Calculated properties

1. Na2Dy3O(BO3)3 in P1: DFT-PBEsol (remark: 4f moments left out) net spin moment 0.00 Bohr magnetons per atom
2. MgPd2Cd2 in I4/mmm: DFT-PBEsol E_form -0.45 eV atom⁻¹
3. ZrAl3C3 in P63/mmc: r2SCAN+rVV10 net spin moment 0.00 Bohr magnetons per atom
4. CeNiN in P42/mmc: DFT-r2SCAN V/N 15.5 Å3/atom
5. CaCS3 in R-3c: DFT-HSE06 E_form -0.64 eV atom⁻¹
6. MgHfN2 in I41/amd: DFT-PBEsol PBEsol temperature derivative of pressure at constant volume and 300 K 5.19 MPa/K
7. Na2ZnGeO4 in Pc: DFT-r2SCAN E_form -1.89 eV atom⁻¹
8. CsHgBrCl2 in P3221: r2SCAN+rVV10 net spin moment 0.00 Bohr magnetons per atom
9. Mg2IrPt in Fm-3m: DFT-PBEsol intrinsic resistivity at 300 K 3.1 uOhm cm
10. Tl2MgHfSe4 in C2/c: r2SCAN+rVV10 mean effective mass m* of the heavier charge carrier 0.82 mₑ
11. Lu5YNiCu3 in Cm: DFT-r2SCAN largest local moment 0.11 μB, μ_0M 0.06 T, absolute value of the spin polarization at E_F 7 %
12. RbNaSn2P2 in P-6m2: optB88-vdW density ρ 3.91 g cm⁻³
13. BaRuIrAs2 in I-4m2: r2SCAN+rVV10 calculated bandgap energy 0.00 eV
14. HgHfO3 in R-3c: DFT-r2SCAN V/N 13.0 Å3/atom
15. YBeCl in P-3m1: r2SCAN+rVV10 net spin moment 0.00 Bohr magnetons per atom
16. Ti3ZnO in Pm-3m: DFT-r2SCAN net spin moment 0.00 Bohr magnetons per atom